Simulation summary

When Sc_Hf–Cuᵢ in m-hafnium oxide (charge +1, spin 1/2, about C1 symmetry, nucleus: Hf with 7 O at 2.04 to 2.27 Å, 3.76 Å from the atom with the most spin) is calculated with r²SCAN on HSE06 geometries, the ∫(ρ↑ − ρ↓) dV over the atom's Voronoi cell is 0.003 electrons.